Simulation summary

BaHf2O6Sr (P4/mmm) / HSE06@PBE / theoretical E_g: 5.46 eV
Br3Li6N (I4/m), initial symmetry: Cm (No. 8) / GW (G0W0@PBE) / theoretical E_g: 3.70 eV
NaGaF4 (R-3m) / HSE06@PBE / theoretical E_g: 6.77 eV
BiCl12K4V (R-3m) / DFT (r2SCAN) / theoretical E_g: 0.00 eV
ScAlN2 (P3m1), on the lattice of InAlN2 / WC / theoretical E_g: 2.82 eV
CuAu-ordered AsGa2Sb (P-4m2) / PW91 / theoretical E_g: 0.00 eV [experiment: GaAs0.5Sb0.5 (alloy, F-43m): band gap 0.81 eV]
HfO4Ti (P-4m2) / PBE0 / theoretical E_g: 4.58 eV [experiment: HfO4Ti (orthorhombic, Pbcn): optical gap 3.42 eV (film, annealed, indirect allowed transition, XPS Hf:Ti 0.38:0.62, optical absorption)]
C2GeSi (P-4m2), -2.25% biaxial strain in (001), no Poisson relaxation / DFT (LDA) / theoretical E_g: 1.28 eV
CdPbS2 (I4/mcm), under an applied pressure of 3 GPa / DFT (r2SCAN) / theoretical E_g: 0.28 eV
ClF2NRu2 (Pmmm) / HSEsol / theoretical E_g: 0.00 eV
NaNbS2 (P6_3/mmc) / GW (G0W0@PBEsol) / theoretical E_g: 0.96 eV
Hg2Te3Zn (C2), (100) in-plane biaxial strain of +2% / DFT (r2SCAN) / theoretical E_g: 0.82 eV
AuPdTi2 (Pmm2), [001] axis strained uniaxially by +0.75% / DFT-PBE / theoretical E_g: 0.00 eV
YScAl4N6 (Cm), on the lattice of YScGa4N6 / rev-vdW-DF2 / theoretical E_g: 2.59 eV
half-Heusler LiPZn, [001] axis strained by +1%, remaining dimensions unchanged / GW (G0W0@PBE) / theoretical E_g: 1.75 eV [experiment: unstrained LiPZn (half-Heusler, F-43m): band gap 2.04 eV]
Ag2Hf2O5 (P4/mmm) / RPBE / theoretical E_g: 0.00 eV